ordered TaGa<sub>0.75</sub>Al<sub>0.25</sub> in Pmm2, #25, +1.5% [001] uniaxial strain, lateral dimensions fixed
functional: r2SCAN+SOC
density of states within about 0.2 eV of the Fermi level: 0.212 states/eV per atom

LiSmS<sub>2</sub> in R-3m, #166
functional: GGA-PBEsol
density of states within about 0.4 eV of the Fermi level: 1.851 states/eV per atom
spin polarisation near the Fermi level: 99.56 %
largest spin moment on one atom: 5.215 μB

Co<sub>3</sub>Ag<sub>4</sub>Cu in P2/m, #10, (001) biaxial strain, ε = +1%
functional: GGA-PBEsol
volume: 14.0 Å³ per atom

Rh7Sn3 in C2/m
functional: MACE-MPA-0 (machine-learned potential)
shear modulus (Hill average): 69.11 GPa
Young's modulus (Hill average): 184.8 GPa
Poisson's ratio (Hill average): 0.337
longitudinal speed of sound in a polycrystal: 4.989 km/s
transverse speed of sound in a polycrystal: 2.473 km/s
elastic Debye temperature: 329.2 K

BaIr in Cmcm, #63
functional: OFR2
energy of formation: -0.25 eV per atom

PtTe2 in P-3m1, -1% biaxial strain in the (0001) plane
functional: HSE12s
density of states within about 0.2 eV of the Fermi level: 0.306 states/eV per atom
mean Fermi velocity: 5.040 10⁵ m/s

Ti<sub>3</sub>Zn<sub>5</sub> in Pmmm, #47
functional: PET-OMat-S (machine-learned potential)
lowest optical phonon at the zone centre (negative if imaginary): 96.00 cm⁻¹

CoBi<sub>2</sub>O<sub>6</sub> in P-31m, #162
functional: WC
density of states within about 0.2 eV of the Fermi level: 0.409 states/eV per atom
spin polarisation near the Fermi level: -92.55 %
largest spin moment on one atom: 2.606 μB